Calculated properties

Formula	System	Theory	Remark	Result
amorphous In-Ga-Zn oxide (In:Ga:Zn = 1:1:2)	O atom (bonded to 2 Ga and 1 Zn; 3.46 Å from the defect) at an O vacancy (charge +2; the missing O was bonded to 2 Ga and 1 Zn; nearest metals Zn at 1.9 Å, Ga at 2.2 Å, Zn at 2.5 Å, Zn at 2.6 Å and Ga at 2.9 Å)	HSE06 on r2SCAN geometries	such values missed their lab check; a learned potential made the glass; includes a lasting rearrangement of the glass	¹⁷O quadrupole coupling constant (C_Q) 5.66 MHz
bare tungsten(110)	benzenethiol adsorbed, 1.13 nm² supercell, gas pressure 10 Pa	transition-state theory on r2SCAN+rVV10	-	common logarithm of the fraction of sites occupied by the intact molecule at equilibrium at 250 °C, disregarding reactions 0.0